Relaxed structures from a DFT study of a free-standing (001) film of 6 cation layers cut from monoclinic (P21/c) ZrO2; 2×1 cell, bare, doped with 1 Y for Zr and 1 interstitial H per 54 Å² cell

They can include metastable forms, forms that only their symmetry keeps from distorting, and reference structures, such as a clean host or a free molecule. Many lattices were held, and may come from another functional. Learned potentials proposed many of the starting structures, and made any amorphous part.

A film (1 H, 48 O, 1 Y and 23 Zr atoms), relaxed in r2SCAN+rVV10:
73
Lattice="10.2594 0 0 0 5.2336 0 0 0 30.4" pbc="T T F"
O 9.229 1.497 7.007
O 6.872 4.351 7.037
O 4.007 4.384 7.065
O 1.046 4.098 7.214
Zr 8.036 0.355 8.028
Zr 5.486 3.402 8.011
Zr 0.082 2.694 8.152
Zr 2.543 4.874 8.283
O 6.685 1.769 8.601
O 1.626 1.496 8.653
O 8.979 4.006 9.152
O 3.892 3.628 9.465
O 3.852 0.958 9.597
O 9.116 1.36 9.685
O 6.354 4.12 9.77
O 1.244 3.852 9.875
Zr 2.612 2.313 10.515
Zr 7.592 2.515 10.493
Zr 4.808 5.003 10.926
Zr 9.99 5.017 10.85
O 1.241 1.07 11.386
O 6.357 1.177 11.352
O 8.428 3.931 11.814
O 3.279 3.874 11.956
O 3.687 1.295 12.206
O 8.794 1.332 12.221
O 5.76 4.116 12.622
O 0.56 4.152 12.627
Zr 7.277 0.246 13.147
Zr 2.13 0.196 13.163
Zr 9.535 2.827 13.516
Zr 4.404 2.837 13.551
O 0.856 1.558 14.016
O 5.985 1.555 14.02
O 2.856 3.949 14.545
O 8 3.953 14.476
O 3.264 1.29 14.816
O 8.385 1.294 14.84
O 0.137 3.676 15.31
O 5.265 3.684 15.32
Zr 1.71 2.397 15.796
Zr 6.85 2.41 15.806
Zr 3.98 5.028 16.191
Zr 9.121 5.007 16.17
O 0.396 1.089 16.688
O 5.554 1.086 16.695
O 2.437 3.917 17.149
O 7.579 3.932 17.107
O 2.827 1.348 17.43
O 7.961 1.336 17.48
O 10.015 4.108 17.963
O 4.866 4.166 17.978
Zr 6.437 0.211 18.438
Zr 1.287 0.236 18.463
Zr 8.774 2.778 18.839
Zr 3.498 2.883 18.81
O 4.932 1.349 19.456
O 10.1 1.289 19.469
O 7.191 3.895 19.662
O 2.244 4.201 19.771
O 2.37 1.514 19.99
O 7.461 1.267 20.14
O 9.612 3.608 20.656
O 4.506 3.676 20.7
Zr 3.757 0.301 20.968
Zr 6.126 2.555 21.167
Y 0.692 2.056 21.375
Zr 8.335 4.966 21.358
O 5.18 1.085 22.106
O 9.506 0.886 22.356
O 7.153 3.73 22.363
O 2.324 0.712 22.462
H 2.543 0.635 23.393

A film (1 H, 48 O, 1 Y and 23 Zr atoms), relaxed in r2SCAN+rVV10:
73
Lattice="10.2594 0 0 0 5.2336 0 0 0 30.4" pbc="T T F"
O 9.212 1.438 6.999
O 6.85 4.291 7.034
O 3.987 4.325 7.064
O 1.024 4.043 7.212
Zr 8.019 0.296 8.019
Zr 5.466 3.342 8.01
Zr 0.064 2.634 8.147
Zr 2.524 4.816 8.281
O 1.61 1.439 8.646
O 6.668 1.707 8.593
O 8.957 3.944 9.147
O 3.87 3.569 9.464
O 3.833 0.899 9.594
O 9.1 1.296 9.675
O 6.332 4.054 9.77
O 1.221 3.791 9.874
Zr 2.592 2.253 10.512
Zr 7.577 2.452 10.485
Zr 9.969 4.957 10.848
Zr 4.787 4.943 10.924
O 6.34 1.112 11.34
O 1.223 1.007 11.379
O 8.404 3.871 11.808
O 3.253 3.815 11.958
O 3.667 1.238 12.203
O 8.777 1.273 12.209
O 0.532 4.101 12.633
O 5.731 4.062 12.627
Zr 7.257 0.186 13.133
Zr 2.111 0.137 13.162
Zr 9.517 2.763 13.514
Zr 4.374 2.779 13.553
O 0.846 1.508 14.004
O 5.964 1.501 14.002
O 7.973 3.892 14.468
O 2.824 3.888 14.555
O 3.246 1.225 14.815
O 8.367 1.231 14.822
O 0.099 3.587 15.326
O 5.234 3.618 15.331
Zr 1.695 2.325 15.805
Zr 6.827 2.35 15.78
Zr 9.091 4.946 16.16
Zr 3.951 4.965 16.201
O 0.413 0.975 16.653
O 5.518 1.033 16.68
O 7.541 3.852 17.101
O 2.411 3.857 17.176
O 2.825 1.287 17.436
O 7.924 1.281 17.455
O 4.805 4.144 18.027
O 9.951 4.086 17.952
Zr 1.304 0.103 18.433
Zr 6.34 0.24 18.461
Zr 8.659 2.776 18.763
Zr 3.481 2.806 18.896
O 10.12 1.342 19.334
O 4.96 1.365 19.514
O 7.216 4.008 19.669
O 1.955 3.849 19.805
O 2.315 1.266 19.955
O 7.503 1.372 20.112
O 9.6 3.599 20.631
O 4.423 3.592 20.756
Zr 0.744 2.172 21.007
Zr 6.15 2.642 21.202
Y 3.792 0.354 21.324
Zr 8.384 5.062 21.282
O 9.773 1.02 22.07
O 5.487 1.185 22.264
O 7.241 3.889 22.339
O 2.243 1.681 22.486
H 1.963 1.601 23.401

A film (1 H, 48 O, 1 Y and 23 Zr atoms), relaxed in r2SCAN+rVV10:
73
Lattice="10.2594 0 0 0 5.2336 0 0 0 30.3" pbc="T T F"
O 9.186 1.519 6.988
O 3.968 4.418 7.042
O 6.832 4.374 7.011
O 1.007 4.116 7.19
Zr 7.991 0.38 8.008
Zr 5.444 3.428 7.984
Zr 0.04 2.718 8.131
Zr 2.501 4.897 8.261
O 1.578 1.514 8.633
O 6.637 1.791 8.58
O 8.936 4.032 9.127
O 3.848 3.646 9.438
O 3.803 0.978 9.581
O 9.067 1.384 9.669
O 6.311 4.146 9.742
O 1.199 3.872 9.853
Zr 2.565 2.334 10.496
Zr 7.542 2.537 10.473
Zr 9.946 5.038 10.828
Zr 4.764 5.02 10.902
O 6.309 1.197 11.333
O 1.197 1.09 11.367
O 8.388 3.948 11.788
O 3.239 3.888 11.93
O 3.64 1.307 12.196
O 8.749 1.346 12.209
O 5.725 4.122 12.587
O 0.519 4.169 12.604
Zr 2.082 0.213 13.15
Zr 7.232 0.26 13.126
Zr 9.497 2.844 13.495
Zr 4.367 2.853 13.523
O 0.813 1.573 13.998
O 5.938 1.56 14.007
O 7.969 3.98 14.449
O 2.824 3.966 14.514
O 3.219 1.309 14.828
O 8.34 1.324 14.836
O 0.105 3.691 15.288
O 5.242 3.709 15.276
Zr 1.669 2.409 15.795
Zr 6.799 2.42 15.797
Zr 9.093 5.033 16.137
Zr 3.942 5.021 16.165
O 0.38 1.092 16.666
O 5.501 1.104 16.688
O 2.436 3.894 17.116
O 7.575 3.925 17.082
O 2.782 1.324 17.498
O 7.913 1.344 17.502
O 4.867 4.126 17.909
O 9.988 4.174 17.92
Zr 6.368 0.231 18.449
Zr 1.227 0.253 18.493
Zr 3.533 2.852 18.789
Zr 8.722 2.855 18.782
O 10.194 1.521 19.401
O 4.952 1.336 19.465
O 7.198 3.977 19.659
O 2.204 4.123 19.706
O 7.489 1.375 20.199
O 2.435 1.487 20.198
O 4.617 3.76 20.532
O 9.633 3.845 20.532
Zr 3.69 0.186 21.106
Zr 6.133 2.635 21.182
Y 0.832 2.529 21.286
Zr 8.438 5.156 21.364
O 9.726 1.096 22.231
O 4.952 1.277 22.152
O 7.189 3.871 22.317
O 2.312 4.36 22.364
H 2.275 4.52 23.312

A film (1 H, 48 O, 1 Y and 23 Zr atoms), relaxed in r2SCAN+rVV10:
73
Lattice="10.2594 0 0 0 5.2336 0 0 0 29.4" pbc="T T F"
O 9.216 1.521 6.99
O 4.001 4.424 7.049
O 6.866 4.377 7.007
O 1.05 4.105 7.189
Zr 8.017 0.384 8.01
Zr 5.478 3.435 7.985
Zr 0.066 2.719 8.134
Zr 2.532 4.897 8.268
O 6.666 1.798 8.582
O 1.588 1.503 8.666
O 8.973 4.04 9.123
O 3.879 3.643 9.447
O 3.827 0.977 9.581
O 9.093 1.391 9.667
O 6.346 4.159 9.735
O 1.238 3.885 9.853
Zr 2.593 2.334 10.501
Zr 7.571 2.542 10.475
Zr 9.983 5.046 10.824
Zr 4.794 5.023 10.906
O 6.336 1.201 11.33
O 1.208 1.121 11.413
O 8.427 3.963 11.778
O 3.269 3.893 11.943
O 3.664 1.304 12.183
O 8.775 1.363 12.198
O 0.567 4.148 12.578
O 5.767 4.106 12.573
Zr 7.274 0.256 13.116
Zr 2.105 0.213 13.154
Zr 4.403 2.843 13.518
Zr 9.527 2.852 13.496
O 5.949 1.525 14
O 0.8 1.528 14.09
O 8.013 3.974 14.429
O 2.851 3.954 14.53
O 3.235 1.308 14.778
O 8.373 1.321 14.81
O 0.184 3.781 15.232
O 5.269 3.691 15.266
Zr 6.822 2.377 15.79
Zr 1.699 2.466 15.765
Zr 4.012 5.051 16.146
Zr 9.082 5.015 16.16
O 5.508 1.097 16.7
O 0.265 1.368 16.887
O 7.593 3.867 17.014
O 2.459 3.978 17.166
O 2.837 1.387 17.347
O 7.882 1.182 17.409
O 10.086 4.203 17.844
O 4.891 4.12 17.914
Zr 1.308 0.262 18.327
Zr 6.457 0.118 18.46
Y 8.961 2.553 18.732
Zr 3.577 2.831 18.79
O 4.933 1.354 19.418
O 7.347 3.824 19.609
O 10.122 0.816 19.779
O 2.159 4.173 19.802
O 2.317 1.559 19.906
O 7.451 1.131 20.165
H 1.316 3.879 20.258
O 4.553 3.745 20.602
O 10.051 3.407 20.81
Zr 3.705 0.346 21.081
Zr 6.166 2.536 21.09
Zr 8.524 4.797 21.207
Zr 0.683 1.627 21.467
O 5.121 1.207 22.107
O 7.311 3.659 22.238
O 2.194 0.617 22.305
O 9.472 0.804 22.41

A film (1 H, 48 O, 1 Y and 23 Zr atoms), relaxed in r2SCAN+rVV10:
73
Lattice="10.2594 0 0 0 5.2336 0 0 0 29.4" pbc="T T F"
O 9.202 1.529 6.977
O 3.991 4.446 7.029
O 6.857 4.389 6.984
O 1.042 4.108 7.17
Zr 8.001 0.394 7.997
Zr 5.467 3.449 7.961
Zr 0.052 2.729 8.118
Zr 2.521 4.907 8.249
O 6.651 1.812 8.566
O 1.569 1.508 8.654
O 8.962 4.053 9.105
O 3.867 3.651 9.424
O 3.812 0.988 9.563
O 9.077 1.403 9.657
O 6.336 4.178 9.709
O 1.226 3.896 9.837
Zr 2.58 2.345 10.485
Zr 7.555 2.557 10.46
Zr 9.973 5.059 10.807
Zr 4.783 5.034 10.884
O 6.324 1.212 11.312
O 1.194 1.136 11.403
O 8.42 3.977 11.758
O 3.26 3.904 11.919
O 3.652 1.313 12.168
O 8.762 1.376 12.19
O 5.764 4.11 12.541
O 0.557 4.16 12.566
Zr 2.093 0.225 13.142
Zr 7.264 0.264 13.101
Zr 4.394 2.857 13.492
Zr 9.52 2.863 13.484
O 5.94 1.534 13.982
O 0.788 1.534 14.086
O 8.012 3.989 14.409
O 2.85 3.967 14.501
O 3.226 1.325 14.768
O 8.366 1.335 14.806
O 5.277 3.719 15.225
O 0.181 3.794 15.231
Zr 6.815 2.398 15.766
Zr 1.688 2.469 15.767
Zr 4.012 5.07 16.109
Zr 9.104 5.042 16.156
O 5.508 1.113 16.677
O 0.254 1.397 16.9
O 7.633 3.857 16.996
O 2.465 3.998 17.113
O 7.869 1.182 17.402
O 2.834 1.411 17.358
O 4.924 4.118 17.855
O 10.104 4.234 17.871
Zr 6.426 0.139 18.439
Zr 1.361 0.257 18.37
Y 8.962 2.564 18.659
Zr 3.55 2.92 18.773
O 4.938 1.387 19.403
O 7.413 3.887 19.596
O 2.309 4.289 19.722
O 10.141 0.845 19.834
O 2.321 1.656 19.955
O 7.461 1.201 20.153
H 0.679 3.958 20.471
O 4.654 3.821 20.552
O 10.144 3.511 20.854
Zr 3.717 0.363 21.001
Zr 6.174 2.583 21.079
Zr 8.476 4.935 21.194
Zr 0.766 1.611 21.515
O 5.12 1.258 22.076
O 7.35 3.72 22.218
O 2.201 0.537 22.293
O 9.47 0.894 22.423

A film (1 H, 48 O, 1 Y and 23 Zr atoms), relaxed in r2SCAN+rVV10:
73
Lattice="10.2594 0 0 0 5.2336 0 0 0 29.4" pbc="T T F"
O 9.149 1.481 7.009
O 6.8 4.351 6.995
O 3.933 4.43 7.075
O 1.017 4.024 7.207
Zr 7.932 0.354 8.024
Zr 5.408 3.423 7.98
Zr 10.246 2.679 8.161
Zr 2.457 4.857 8.306
O 6.582 1.782 8.585
O 1.456 1.426 8.773
O 8.92 4.029 9.111
O 3.81 3.598 9.471
O 3.734 0.946 9.608
O 9.003 1.373 9.684
O 6.285 4.166 9.71
O 1.182 3.863 9.884
Zr 2.512 2.298 10.545
Zr 7.487 2.532 10.474
Zr 9.925 5.034 10.844
Zr 4.728 4.996 10.916
O 6.27 1.176 11.339
O 1.112 1.146 11.551
O 8.403 3.916 11.736
O 3.215 3.86 11.975
O 3.601 1.263 12.209
O 8.736 1.286 12.203
O 5.738 4.04 12.524
O 0.542 4.073 12.581
Zr 7.225 0.209 13.104
Zr 2.05 0.146 13.204
Zr 4.372 2.812 13.523
Zr 9.516 2.762 13.509
O 5.88 1.485 14.021
O 8.019 3.921 14.319
O 0.664 1.211 14.366
O 2.859 3.93 14.579
O 3.211 1.304 14.796
O 8.254 1.351 14.751
O 0.218 3.574 15.213
O 5.302 3.744 15.219
Zr 6.831 2.422 15.738
Zr 1.74 2.429 15.852
Y 9.413 0.009 16.055
H 6.853 4.778 16.15
Zr 4.02 5.073 16.175
O 5.608 1.091 16.669
O 7.416 4.294 16.784
O 0.378 1.534 17.216
O 2.499 3.947 17.189
O 2.95 1.327 17.414
O 7.923 1.606 17.507
O 4.98 4.192 17.903
O 10.11 4.154 17.984
Zr 1.47 0.197 18.515
Zr 6.541 0.254 18.49
Zr 9.215 2.567 18.828
Zr 3.675 2.937 18.835
O 5.051 1.424 19.445
O 7.604 3.874 19.431
O 10.212 0.91 19.813
O 2.495 4.291 19.814
O 2.404 1.638 19.954
O 7.615 1.209 20.149
O 4.812 3.851 20.581
O 9.993 3.367 20.725
Zr 3.813 0.393 21.073
Zr 6.298 2.58 21.091
Zr 8.668 4.877 21.169
Zr 0.852 1.753 21.501
O 5.27 1.27 22.101
O 7.417 3.78 22.183
O 2.358 0.761 22.354
O 9.69 0.801 22.405

A film (1 H, 48 O, 1 Y and 23 Zr atoms), relaxed in r2SCAN+rVV10:
73
Lattice="10.2594 0 0 0 5.2336 0 0 0 29.4" pbc="T T F"
O 9.23 1.505 7.006
O 6.895 4.378 7.014
O 4.015 4.397 7.113
O 1.042 4.11 7.224
Zr 8.033 0.372 8.036
Zr 5.525 3.444 8.03
Zr 0.092 2.691 8.149
Zr 2.537 4.865 8.32
O 6.728 1.821 8.61
O 1.611 1.489 8.682
O 8.971 3.985 9.173
O 3.907 3.57 9.505
O 3.797 0.904 9.636
O 9.152 1.359 9.67
O 6.377 4.226 9.75
O 1.249 3.859 9.898
Zr 7.733 2.611 10.465
Zr 2.593 2.29 10.559
Zr 10.012 5.054 10.912
Zr 4.719 4.902 10.955
O 6.236 1.284 11.307
O 1.236 1.098 11.473
O 8.478 3.96 11.798
H 5.816 1.966 11.86
O 3.195 3.843 12.009
O 8.782 1.413 12.176
O 3.711 1.245 12.25
O 5.735 3.857 12.459
O 0.543 4.172 12.693
Y 7.261 0.124 13.248
Zr 2.125 0.184 13.25
Zr 9.56 2.77 13.576
Zr 4.366 2.833 13.681
O 0.851 1.528 14.118
O 5.92 1.595 14.12
O 8.08 3.812 14.587
O 2.862 3.98 14.638
O 3.251 1.319 14.877
O 8.414 1.241 14.959
O 5.345 3.809 15.29
O 0.205 3.707 15.375
Zr 1.705 2.405 15.904
Zr 6.877 2.403 15.853
Zr 9.133 4.965 16.26
Zr 4.022 5.065 16.265
O 0.374 1.119 16.823
O 5.563 1.127 16.806
O 2.471 3.935 17.226
O 7.604 3.902 17.177
O 2.862 1.352 17.471
O 7.973 1.294 17.598
O 4.92 4.149 17.987
O 10.063 4.026 18.056
Zr 1.34 0.213 18.502
Zr 6.426 0.21 18.55
Zr 8.82 2.695 18.916
Zr 3.549 2.916 18.903
O 4.905 1.369 19.542
O 10.05 1.079 19.663
O 7.307 3.865 19.715
O 2.31 4.268 19.829
O 2.258 1.604 19.952
O 7.432 1.218 20.256
O 4.552 3.747 20.735
O 9.735 3.449 20.807
Zr 3.614 0.358 21.131
Zr 6.079 2.535 21.255
Zr 0.667 1.819 21.411
Zr 8.39 4.871 21.372
O 5.103 1.146 22.203
O 2.15 0.841 22.352
O 9.539 0.872 22.384
O 7.192 3.735 22.394

A film (1 H, 48 O, 1 Y and 23 Zr atoms), relaxed in r2SCAN+rVV10:
73
Lattice="10.2594 0 0 0 5.2336 0 0 0 29.4" pbc="T T F"
O 9.198 1.481 7.027
O 6.863 4.348 7.018
O 3.995 4.387 7.056
O 1.046 4.057 7.205
Zr 7.997 0.347 8.049
Zr 5.475 3.404 7.993
Zr 0.057 2.681 8.159
Zr 2.527 4.857 8.278
O 6.649 1.768 8.623
O 1.58 1.461 8.68
O 8.974 4.013 9.142
O 3.882 3.603 9.453
O 3.826 0.934 9.585
O 9.074 1.365 9.709
O 6.35 4.146 9.735
O 1.238 3.85 9.875
Zr 2.602 2.296 10.51
Zr 7.547 2.516 10.513
Zr 9.985 5.019 10.837
Zr 4.789 4.984 10.92
O 1.202 1.103 11.416
O 6.329 1.16 11.382
O 8.439 3.932 11.792
O 3.279 3.857 11.95
O 3.679 1.266 12.184
O 8.752 1.332 12.242
O 5.803 4.017 12.546
O 0.559 4.145 12.617
Zr 7.259 0.192 13.137
Zr 2.111 0.206 13.169
Zr 4.392 2.817 13.55
Zr 9.564 2.805 13.495
O 5.911 1.383 14.104
O 0.804 1.526 14.07
O 8.029 3.901 14.46
O 2.843 3.965 14.512
O 3.196 1.399 14.744
O 8.386 1.233 14.855
O 5.351 3.616 15.243
O 0.152 3.703 15.324
Zr 6.906 2.407 15.741
Zr 1.726 2.457 15.809
Y 4.07 5.162 16.123
Zr 9.132 4.997 16.195
O 0.388 1.115 16.741
O 5.661 1.29 16.931
O 7.584 3.922 17.116
O 2.46 3.96 17.245
O 2.819 1.436 17.445
O 8.089 1.3 17.593
H 5.588 3.295 17.69
O 5.053 4.028 18.034
O 10.053 4.061 18.013
Zr 1.345 0.234 18.414
Zr 6.525 0.32 18.56
Zr 8.864 2.736 18.897
Zr 3.411 2.907 18.906
O 4.888 1.342 19.53
O 10.067 1.116 19.632
O 7.325 3.898 19.696
O 2.254 4.285 19.831
O 2.256 1.588 19.946
O 7.445 1.255 20.246
O 4.49 3.722 20.747
O 9.737 3.463 20.814
Zr 3.615 0.35 21.129
Zr 6.047 2.545 21.237
Zr 0.657 1.812 21.399
Zr 8.375 4.864 21.373
O 5.12 1.132 22.193
O 2.153 0.863 22.346
O 9.527 0.872 22.374
O 7.164 3.734 22.382
